Computed values

Calculations on Mg-site Si in ordered Mg0.75Cd0.25Te [P-43m] (alloy with an ordered atomic arrangement) with hybrid DFT (HSE06) yield a shortest Si–Te bond length, q = +2 of 2.55 Å and a Si displacement from the ideal lattice site, charge state +2 of 0.02 Å.